First-principles data

r²SCAN predicts that Fe2PdPtTe8 [C2/m] ((001) biaxial strain, ε = -1%) (remark: doubtful: the run may have ended in a false, metastable or unconverged electronic or spin state) has a DOS within ~0.4 eV of EF of 0.529 states/eV per atom, a spin polarization P close to the Fermi level of -27.13 % and a maximum atom-resolved spin moment of 1.749 μB.

rMS-RPBEl gives Hf3NbO8 [Cmmm] (uniaxial strain ∥ [001]: +2%) (remark: doubtful: a missing or small moment may come from starting with too little spin, or none) a DOS within ~0.4 eV of EF of 0.403 states/eV per atom.

OFR2 predicts that CrZr2NbN4 [I-4m2] (magnetic moments reversed on every other (001) plane) has a DOS within ~0.4 eV of EF of 0.366 states/eV per atom and a maximum atom-resolved spin moment of 2.825 μB.

LDA gives ordered SnW0.5Mo0.5Se4 [P3m1] (+4.5% shear, axes [0001] and [1-100]) a DOS within ~0.4 eV of EF of 0.294 states/eV per atom.

optPBE-vdW gives Ru2Ir9Co [P4/mmm] ((100) biaxial strain, ε = -0.5%) a DOS within ~0.4 eV of EF of 0.993 states/eV per atom and a spin polarization P close to the Fermi level of -0.29 %.

optB88-vdW predicts that C24H12Cl4N4O2S8 [P-1] (pressure: 2 GPa) has a DOS within ~0.4 eV of EF of 0.072 states/eV per atom.

PBEsol+SOC predicts that Ba3Ta2CrO9 [P-3m1] has a DOS within ~0.4 eV of EF of 0.158 states/eV per atom, a maximum atom-resolved spin moment of 2.280 μB and a maximum absolute m_orb over all atomic sites of 0.029 μB.

r²SCAN predicts that Ti5Ru6 [Immm] ((100) biaxial strain, ε = +2%) has a DOS within ~0.4 eV of EF of 0.670 states/eV per atom, an E(ε) − E(0) of 10.39 meV per atom and an average in-plane normal stress (+ tensile, − compressive) of 5.757 GPa.